According to r²SCAN, Ti4MoMn5 [P4/mmm] has a modulus of rigidity of 83.7 GPa, an elastic modulus (E) of 212 GPa, a Poisson's ratio of 0.27, a theoretical density of 6.99 g/cc, a bulk modulus under hydrostatic loading of 151 GPa and an A^U of 0.38.
At the r2SCAN+rVV10 level, monoclinic thallium bismuth sulfide (Tl5BiS4) [C2/m] shows a modulus of rigidity of 13.3 GPa, an elastic modulus (E) of 34.2 GPa, a Poisson's ratio of 0.29, a theoretical density of 7.93 g/cc, a bulk modulus under hydrostatic loading of 24.0 GPa and an A^U of 2.2.
At the r²SCAN level, orthorhombic magnesium ruthenium boride (MgRu3B4) [Cmcm] shows a modulus of rigidity of 143 GPa, an elastic modulus (E) of 360 GPa, a Poisson's ratio of 0.26, a theoretical density of 7.47 g/cc, a bulk modulus under hydrostatic loading of 255 GPa and an A^U of 0.19.
At the r²SCAN level, FrIrO3 [P63/mmc] shows a modulus of rigidity of 17.9 GPa, an elastic modulus (E) of 46.9 GPa, a Poisson's ratio of 0.31, a theoretical density of 8.12 g/cc, a bulk modulus under hydrostatic loading of 31.8 GPa and an A^U of 8.4.